Simulation summary

Crystal	Space group	Theory	Calculated band gap [eV]
BaCo$_{10}$As$_{6}$	Pnma	DFT-r2SCAN	0.00
TiNb$_{2}$O$_{7}$	Cm	DFT-HSE06	3.54
tetragonal Ag₂CuSnSe₄	I4̄	r²SCAN+rVV10	0.00
YBrCl$_{2}$	C2/m	DFT-HSE06	5.33